First-principles data

* K2SrPbF8 (P2/m): DFT (r2SCAN) energy of formation -2.97 eV/atom
* Ba4NbAs4 (P42/nmc): r²SCAN+rVV10 energy of formation -1.18 eV/atom
* Rb2B2P2O9 (P-1): DFT (r2SCAN) energy of formation -2.50 eV/atom
* monoclinic K2MgUS4 (potassium magnesium uranium sulfide) (P2/m, monoclinic): r²SCAN+rVV10 energy of formation -1.71 eV/atom
* tetragonal Ti2MnCoIr2Al2 (P-4m2, tetragonal): DFT (r2SCAN) energy of formation -0.83 eV/atom
* Ta7Cu10Ga34 (Cmmm): DFT (r2SCAN) energy of formation -0.17 eV/atom
* monoclinic Na3Sc2SbTe6 (C2/m, monoclinic): r²SCAN+rVV10 energy of formation -1.11 eV/atom
* tetragonal Y2NiRu intermetallic (P4/mmm, tetragonal): DFT (r2SCAN) energy of formation -0.33 eV/atom
* orthorhombic Li3TaO4 (lithium tantalum oxide) (Pmn2_1, orthorhombic): DFT (r2SCAN) energy of formation -2.67 eV/atom
* cubic ZrCo4Ag intermetallic (F-43m, cubic): DFT (r2SCAN) energy of formation -0.08 eV/atom
* LaPt2InSi (P4/nmm): DFT (r2SCAN) energy of formation -1.10 eV/atom
* ScRh4Ge6 (I-42m): DFT (r2SCAN) energy of formation -0.54 eV/atom
* tetragonal Ti5RhIr4 intermetallic (P4/mmm, tetragonal): DFT (r2SCAN) energy of formation -0.91 eV/atom
* tetragonal Mg5Rh4Bi intermetallic (P4/mmm, tetragonal): DFT (r2SCAN) energy of formation -0.39 eV/atom
* monoclinic Cu2HgGeSe2S2 (C2, monoclinic): DFT (r2SCAN) energy of formation -0.34 eV/atom
* InVCl2F (P4/mmm): r²SCAN+U energy of formation -1.71 eV/atom
* monoclinic NaLiCeSe3 (sodium lithium cerium selenide) (P2_1/m, monoclinic): r²SCAN+rVV10 energy of formation -1.62 eV/atom
* orthorhombic Cu3TiTe2Se2 (Cmm2, orthorhombic): DFT (r2SCAN) energy of formation -0.52 eV/atom
* tetragonal Ag2AlBS4 (I-4, tetragonal): DFT (r2SCAN) energy of formation -0.61 eV/atom
* triclinic FrAgInF6 (francium silver indium fluoride) (P-1, triclinic): DFT (r2SCAN) energy of formation -2.38 eV/atom
* orthorhombic Ru7IrO16 (ruthenium iridium oxide) (Immm, orthorhombic): DFT (r2SCAN) energy of formation -1.17 eV/atom
* orthorhombic Y6Au5 intermetallic (Immm, orthorhombic): DFT (r2SCAN) energy of formation -0.81 eV/atom
* orthorhombic ScHf3Zn4 intermetallic (Pmmm, orthorhombic): DFT (r2SCAN) energy of formation -0.27 eV/atom
* cubic Na3PoF (Pm-3m, cubic): DFT (r2SCAN) energy of formation -1.76 eV/atom